Computed values

- orthorhombic Au2Cs2TeSe (Amm2), 1 + 1 superlattice: DFT-HSE06 average distance d_avg from Se to the 2 nearest atoms 2.437 angstrom